Simulation summary

r2SCAN meta-GGA predicts that an O atom (bonded to 3 In; 2.64 Å from the defect) at an O vacancy holding one H (charge -1; as H on metal; the missing O was bonded to 3 In; nearest metals In at 1.7 Å, In at 2.3 Å, In at 2.5 Å, In at 3.0 Å and In at 3.0 Å) in amorphous In-Zn oxide (In:Zn = 2:1) (remark: not checked against measurements; a learned potential made the glass; the structure isn't a minimum in HSE06; it may ionize in a larger cell; metals trap two of the electrons, and in HSE06 such forms are almost never as stable as charge +1; without the cell's charged background, about 0.2 eV higher per unit of positive charge; with the core hole its sign may differ) has an initial-state chemical shift of the O 1s binding energy from its mean in the defect-free film of -0.08 eV and an initial-state ΔBE(O 1s) vs. the same atom without the defect of -0.30 eV.
r²SCAN+rVV10 gives a shorted capacitor of polar (Pca21) Hf0.5Zr0.5O2 (001) between Ti-ended TiN(111) electrodes (8 cation planes thick, ordered alloy, rock-salt TiN strained to fit the film, abrupt single-domain model, polarization counted from cubic fluorite, with Hf in place of all the outermost cations at its top interface, polarized away from the top interface, at the interface that the polarization points toward) (remark: not checked against measurements; the film became distorted at an interface; the film reconstructed here) a height of the first electrode layer above the film's outermost cations of 2.63 Å, a vertical buckling in the electrode's terminating layer at the interface of 0.19 Å, an electrode Bader charge (half nearest the interface) of 5.91 e/nm², a mean QTAIM charge of the outermost O atoms in the film of -1.41 e and a Δz_max of the film's O beyond its outermost cations of 1.53 Å.